Computed values

compound; symmetry; case; functional; remark; result; experiment
CuTe₂Cl; -; nanosheet, +3.6% biaxial strain in its plane; HSE06+D3(BJ); -; calculated bandgap energy 2.0 eV; -
ordered LuAs₀.₇₅P₀.₂₅; Pm3̄m, cubic; -; PET-MAD-S 1.6 (machine-learned potential); -; formation energy -1.7 eV/atom; -
ilmenite-type lithium metaarsenate; -; +1.6% biaxial strain in the (0001) plane, other dimensions held; PET-OMAD-S (machine-learned potential); -; "strain energy per atom 5.919 meV per atom; average in-plane stress (tensile positive) 5.926 GPa"; -
HfZr3; P63/mmc; -; DFT-PBEsol; -; calculated bandgap energy 0.0 eV; -
β-quartz silicon dioxide; -; +2.4% biaxial strain in the (10-10) plane, other dimensions held; GLLB-SC; doubtful: the differences between the cells may be largely numerical noise or rounding; conduction-band effective mass 0.56 m_0; SiO2 (amorphous): electron mass = 0.5 m_e (film, tunnelling effective mass, thermally grown thin oxide, Fowler-Nordheim tunnelling)
In2GaScTe6; P-6m2; -; DFT-PBEsol; -; V/N 32 Å³ per atom; -
BiSbS₃; -; nanosheet; DFT-HSE06; doubtful; CBM depth below vacuum 5.0 eV; -
Mg₁₄HfSn; Amm2, orthorhombic; -; MS2; -; D(E) averaged from about 0.4 eV below to about 0.4 eV above EF 0.471 states/eV per atom; -
Sr2ZrSnO6; P4/m; -1% biaxial strain in the (001) plane; AM05; -; conduction-band effective mass 0.45 m_0; -
spinel LiTi2O4; Fd-3m; -1.5% biaxial strain in the (001) plane; DFT-PBEsol; -; "D(E) averaged from about 0.4 eV below to about 0.4 eV above EF 0.333 states/eV per atom; strain energy per atom 3.358 meV per atom; average in-plane stress (tensile positive) -3.225 GPa"; -
ordered Mg₀.₅Zn₀.₅O; R3m, rhombohedral; -2% biaxial strain in the (10-10) plane; PET-MAD-S 1.6 (machine-learned potential); -; V/N 12 Å³ per atom; -
PbSiN₂; P3m1, trigonal; -0.5% biaxial strain in the (0001) plane; DFT (LDA); -; hole effective mass mh* harmonically averaged over directions 0.427 m_0; -
Ga₂NAs; P3m1, trigonal; -; DFT-PBEsol; -; formation energy -0.1 eV/atom; -
CdMnTe2; Pmn21; -; MACE-MPA-0 (machine-learned potential); not the ground state; formation energy -0.3 eV/atom; -
ordered Sc₀.₂₅In₀.₅Ga₀.₂₅N; Cmmm, orthorhombic; -; DFT-PBE; -; "length of lattice vector a 6.460 angstrom; lattice parameter b 12.93 angstrom; lattice parameter c 4.602 angstrom; crystal density 6.918 g/cm^3; average nearest-neighbor distance ⟨dNN⟩ 2.234 angstrom; minimum first-shell coordination distance d_min of In 2.279 angstrom"; -
Sn₂CSi₅; Cmm2, orthorhombic; -; PET-OMat-S (machine-learned potential); -; "G_VRH 43.48 GPa; isotropic Young's modulus in the Voigt–Reuss–Hill (VRH) scheme 110.7 GPa"; -